r²SCAN gives rhombohedral PaYS2 (No. 166) a largest atomic magnetic moment of 0.48 Bohr magnetons, a magnetic polarization J of 0.08 T, a magnitude of the spin polarization at the Fermi level of 8 % and an energy of the lowest non-ferromagnetic order relative to the ferromagnetic state of 6 meV per magnetic atom. r2SCAN+rVV10 gives hexagonal Au3PtCs4 (No. 187) a magnetic moment of 0.0 μB per atom. r²SCAN gives KAuTe2 (P4/mbm) an electronic contribution to the dielectric constant of 9.52. r2SCAN+rVV10 gives LiNbO3-type ZnSnO3 (R3c) a ΔHf of -1.8 eV per atom.